Calculated properties

compound  space group  system  measured  theory  remark  calculated VBM–CBM gap [eV]
CuAgI$_{2}$  R$\bar{3}$m  -  -  HSE06+D3(BJ)  doubtful: the step to a band edge, which was taken from another method's bands, may not hold here  1.33
Sr4MgZr3O10  I-4m2  on the lattice of Sr4MgTi3O10  -  PBEsol  -  0.00
3C-SiC  -  +0.75% uniaxial strain parallel to [110]  unstrained SiC (3C, F-43m): band gap = 2.2 eV (bulk)  PW91  -  1.41
CdLiC$_{12}$  P6/mmm  -  -  LDA  -  0.00